DFT-r2SCAN predicts that MgNa2SnTe4 [I-4] (remark: doubtful: it relaxed to a cell whose proportions differ from the given one's by over 8%) has a formation energy per atom of -0.77 eV/atom. optB86b-vdW predicts that CsGaS₂-mC16 (remark: doubtful: it includes the strain energy of another functional's geometry) has a formation energy per atom of -1.20 eV/atom. DFT-r2SCAN predicts that BaCaSr₄In₂O₂ [I4/mmm, No. 139] has a formation energy per atom of -1.45 eV/atom. DFT-PBEsol predicts that Na₂AcYTe₄ [P2/m, No. 10] has a formation energy per atom of -1.32 eV/atom. PET-OMat-S (machine-learned potential) gives Ta₄Nb₃ [I4/mmm, No. 139] a formation energy per atom of 0.00 eV/atom. DFT-PBEsol gives SrNiP [P-6m2, No. 187] a formation energy per atom of -0.90 eV/atom. r2SCAN+SOC predicts that La6SbAs3Se2 [C2] has a formation energy per atom of -1.97 eV/atom. DFT-PBEsol gives Ca2PtPd [P4/mmm] a formation energy per atom of -0.70 eV/atom.